Calculated properties

| crystal | space group | case | functional | remark | result |
|---|---|---|---|---|---|
| HfZr₃C₄ | Cmmm, #65 | - | r²SCAN | - | cell volume per atom 12.9 Å³ per atom |
| Y₄AuZn₂Al | R3̄m, #166 | - | r²SCAN | - | e-ph resistivity at room temperature (I ∥ ab) 43.34 μΩ-cm; phonon-limited resistivity along the c axis at room temperature 52.67 μΩ-cm; electron-phonon interaction constant lambda 0.499; electronic mean free path ℓ at room temperature 4.128 nm |
| Be2CdZn2S5 | R3m | +3% biaxial strain in the (11-20) plane, other dimensions held | MACE-MPA-0 (machine-learned potential) | without LO-TO splitting | ω_max(Γ) 540 cm⁻¹ |
| BaCaV₂Ni₂Sb₄ | C222, #21 | - | r²SCAN | - | cell volume per atom 23.9 Å³ per atom |
| Pb5Se4Te | R3m | - | AM05 | - | calculated band gap E_g 0.75 eV |
| NaLaVO₄ | P4/nmm, #129 | - | GGA-PBEsol | not the ground state | elastic constant C13 96.53 GPa; elastic constant C33 150.2 GPa; elastic constant C44 48.98 GPa; maximum site-projected spin moment 0.524 Bohr magnetons; Poisson's ratio ν_H in the Hill approximation 0.323; longitudinal wave speed c_L in a polycrystal 6.002 km/s |
| InBiS₃ | Cmc2₁, #36 | - | optB88-vdW | - | directionally averaged hole effective mass (harmonic mean) 0.803 m_e |
| H₂Cd₂O₃ | P3̄m1, #164 | - | r2SCAN+D3(BJ) | - | cell volume per atom 10.9 Å³ per atom |
| Mg3Zn2O5 | I4/mmm | +5.4% shear strain between [001] and [100] | r²SCAN | - | Tr(κ_L)/3 at room temperature 12.65 W/m-K; in-plane (⊥ c) lattice thermal conductivity at room temperature 13.99 W/m-K; average κ_L at room temperature (isotopically pure) 12.91 W/m-K |
| FrNa2AsS4 | I-42m | +2.25% biaxial strain in the (100) plane, other dimensions held | r²SCAN | - | ⟨d_NN⟩ 2.533 Å; minimum first-shell coordination distance d_min of Na 2.873 Å; longest Na–X distance (X = first-shell neighbor) 2.924 Å |
| MgLaAgSi₂ | I4̄m2, #119 | - | HSE12+SOC | - | cell volume per atom 20.3 Å³ per atom |
| Be₂Zn₂STe₃ | P4̄m2, #115 | - | MS0 | - | directionally averaged hole effective mass (harmonic mean) 0.302 m_e |
| Mg2Ge | P-62m | - | LDA | doubtful: it includes the strain energy of another functional's geometry | relative energy vs. the Fm3̄m polymorph 53.65 meV/atom |
| Ga3Al5P8 | R3m | - | r2SCAN+rVV10 | doubtful: it includes the strain energy of another functional's geometry | formation energy per atom -0.65 eV per atom |
| AgCuHgGeSe4 | I-4 | +1% biaxial strain in the (100) plane, other dimensions held | GGA-PBEsol | without LO-TO splitting | ω_max(Γ) 249 cm⁻¹ |
| InAl₂P₃ | Imm2, #44 | -1.2% biaxial strain in the (001) plane | r²SCAN | - | strain energy 2.532 meV/atom; avg. in-plane stress (+ = tension) -1.541 GPa |
| Ba₂ZnCd | Fm3̄m, #225 | - | HSE | - | cell volume per atom 37.3 Å³ per atom |
| BeCu₂BrCl₃ | Cm, #8 | -2.4% biaxial strain in the (010) plane | GGA-PBEsol | - | lowest optical phonon frequency at Γ (imaginary shown as negative) 55.29 cm⁻¹ |
| CaCu2SiTe4 | I-42m | - | LDA | without LO-TO splitting | ω_max(Γ) 356 cm⁻¹ |
| BaFe₂C₂ | I4/mmm, #139 | -3% biaxial strain in the (001) plane | LDA (VWN) | - | calculated band gap E_g 0.00 eV |
| In₃AlAs₂Sb₂ | Pmm2, #25 | - | r²SCAN | - | a-axis lattice constant 4.395 Å; cell parameter along the b axis 4.418 Å; unit cell dimension c 12.44 Å; ρ 5.258 g/cm^3; ⟨d_NN⟩ 2.665 Å; minimum first-shell coordination distance d_min of Sb 2.668 Å |
| BaAl2AgGe | I4mm | - | PET-MAD-S 1.6 (machine-learned potential) | without LO-TO splitting | ω_max(Γ) 277 cm⁻¹ |
| Li₃VSe₂Te₂ | Cmm2, #35 | - | HSE | - | calculated band gap E_g 1.99 eV |
| CaAlIn | I4/mmm, #139 | - | PET-OMat-S (machine-learned potential) | - | lowest optical phonon frequency at Γ (imaginary shown as negative) 67.80 cm⁻¹ |